Simulation summary

[rev-vdW-DF2] Ta(C2H4)Cl4 adsorbed on Al-terminated Al3Ta(110): nearest surface Al distance from adsorbate Ta = 2.91 Å, shortest Ta_ads–Ta_surf distance = 3.09 Å, nearest surface Al distance from adsorbate C = 2.23 Å, nearest surface Al distance from adsorbate Cl = 2.25 Å, length of the longest Ta-C bond within the adsorbed species = 2.29 Å, intramolecular C–C bond length of the adsorbed species = 1.48 Å
[r2SCAN+rVV10] TaF5 on clean RuAl(110), molecularly adsorbed at 1.00 per nm²: minimum Ta-Al distance between adsorbate Ta and surface Al = 3.16 Å, minimum Ta-Ru distance between adsorbate Ta and surface Ru = 2.71 Å, minimum F-Ru distance between adsorbate F and surface Ru = 2.26 Å, minimum F-Al distance between adsorbate F and surface Al = 1.84 Å, maximum adsorption-induced Ta–F bond length change = 0.289 Å